At the PBE+U level, KFeW$_{2}$O$_{8}$ [P$\bar{3}$m1] shows a heat of formation of -2.08 eV/atom. At the LDA level, Al$_{6}$AsSb$_{5}$ [P3m1] shows a heat of formation of -0.17 eV/atom. According to PBE, HfSiC2 [R3m] has a heat of formation of -0.06 eV/atom. According to PBE, Cu$_{2}$ZnSiO$_{4}$ [P$\bar{3}$m1] has a heat of formation of -0.99 eV/atom. According to PBEsol, Li2Cu3F6 [C2/m] has a heat of formation of -1.75 eV/atom. According to PET-MAD-S 1.6 (machine-learned potential), ordered InTe$_{0.5}$S$_{0.5}$ [Ima2] has a heat of formation of -0.47 eV/atom. According to r2SCAN, ordered Hf$_{0.5}$Zr$_{0.5}$N [C2] has a heat of formation of -2.00 eV/atom. According to PET-OMat-S (machine-learned potential), MnNi2Co [P3m1] has a heat of formation of 0.03 eV/atom.